{"formula": "reconstructed a-SiO2 surface with OH, further modified with 4.1 HCl per nm²", "case": "recoil ejection of SiCl2 from the surface, whole SiCl2 group kicked along the outward surface normal, 2 Si–O bonds to the surface, group's Si atom 2.29 Å below the topmost atom, 1.45 nm² cell, 0 K", "xc": "DFT (r2SCAN)", "remark": "a learned potential made the glass; on a coarse k-mesh that may miss the band edges", "calculated Eg (slab, before recoil) [eV]": 6.06}